Simulation summary

formula  space group  functional  remark  mixing energy relative to MoN and VN in the P-6m2 structure [meV/atom]
V2MoN3 (vanadium molybdenum nitride)  R32  DFT-LDA  doubtful: it includes the strain energy of another functional's geometry  -40.66